optPBE-vdW predicts that InNa2BS4 (I-4, #82) has a formation energy of -0.9 eV per atom.

SevenNet-0 (machine-learned potential) predicts that Al3Ga3N5Sb (Pmm2, #25) has a formation energy of -0.7 eV per atom.

SevenNet-0 (machine-learned potential) predicts that the manganese mercury chloride MnHgCl2 (C2/m, #12) (remark: doubtful: it relaxed to a cell whose proportions differ from the given one's by over 8%) has a formation energy of -0.9 eV per atom.

PBEsol predicts that δ-TiH2 (ε = +2% along [110], all other strain components zero) has a density of states within about 0.2 eV of the Fermi level of 0.556 states/eV per atom, a mean Fermi velocity of 1.937 10⁵ m/s, an energy relative to the unstrained cell of 0.854 meV/atom and a uniaxial stress, positive in tension of 2.698 GPa.